{"formula": "an O vacancy in amorphous In-Ga-Zn oxide (In:Ga:Zn = 1:4:1)", "case": "mean over samples", "xc": "DFT (r2SCAN)", "remark": "a learned potential made the glass; not checked against measurements", "long-range diffusion barrier relative to the most stable site, q = +2 [eV]": 1.43}
{"formula": "oxygen vacancy (V_O) in low-density amorphous InGaZnO4 (ρ = 5.53 g/cm³)", "case": "sample #4, 168 atoms", "xc": "HSE06 (relaxed in HSE06)", "remark": "a learned potential made the glass; not checked against measurements; corrected for the glass's own relaxation", "long-range diffusion barrier relative to the most stable site, q = +2 [eV]": 1.22}